Computed values

compound & symmetry & case & functional & result \\
\hline
α-cristobalite SiO2(101) with 4.9 single silanols per nm² & - & surface O atom (bonded to H and Si, and to In of the adsorbate; donating an H bond to O; 0.1 Å below the adsorbate-free surface's top heavy atom) beside intact adsorbed InCl3, coverage 0.61 per nm² & r²SCAN on r²SCAN+rVV10 geometries & Q$_{Bader}$ of O (ground state) -1.48 e; q$_{Bader}$(O) with the core hole (hole charge included) -0.93 e \\
baddeleyite-type HfO$_2$ & - & Li$_{\mathrm{Hf}}$, charge -1, atom: O with 1 O at 1.49 Å, 1 Li at 2.09 Å and 1 Hf at 2.15 Å, 2.1 Å from the defect & r²SCAN & QTAIM atomic charge of O in the ground state -0.71 e; shift in the QTAIM atomic charge of O from its value in the defect-free crystal 0.58 e \\
α-Al2O3 & R-3c & Mg on Al's site, charge -1, atom: O with 3 Al at 1.81 to 1.92 Å and 1 Mg at 1.95 Å, 1.9 Å from the defect & r²SCAN & QTAIM atomic charge of O in the ground state -1.66 e; shift in the QTAIM atomic charge of O from its value in the defect-free crystal 0.01 e \\